Simulation summary

[HSE06 with spin-orbit coupling where it matters, over all directions] karrooite (MgTi2O5): electron effective mass = 2.05 m_0
[HSE06 with spin-orbit coupling where it matters] Ti3SnO8 (space group P2, #3): electron effective mass = 1.44 m_0
[r2SCAN, without spin-orbit coupling, over all directions] Al10Ge2O19 (space group Cmc21): electron effective mass = 0.72 m_0
[HSE06 with spin-orbit coupling where it matters, over all directions] 6H-Ba4Ta2O9 (space group P63/m, #176): electron effective mass = 0.96 m_0